Q: What does r2SCAN+rVV10 give for HgAg2CeCl8 [P2/m]?
A: The calculated Eg (direct) is 0.78 eV and the calculated E_gap with SO coupling is 0.67 eV.

Experiment gives ZnS (cubic, F-43m) a band gap of 3.68 eV (298 K). Experiment gives ZnS (β (cubic)) a band gap of 3.6 eV (direct).
Task: estimate the GW (G0W0@r2SCAN) result for ZnS [P63mc].
Answer: calculated Eg (direct) 3.66 eV, quasiparticle renormalization factor Z at the VBM 0.78, Z_CBM 0.82, calculated E_gap with SO coupling 3.64 eV and calculated direct band gap with SOC 3.64 eV

Task: estimate the hybrid DFT (HSE06) result for V2Ni3S8 [Pbam].
Answer: calculated Eg (direct) 0.92 eV and calculated E_gap with SO coupling 0.83 eV

Q: What does hybrid DFT (HSE06) give for HfNiTl2O6 [R3]?
A: The calculated Eg (direct) is 2.03 eV and the calculated E_gap with SO coupling is 1.81 eV.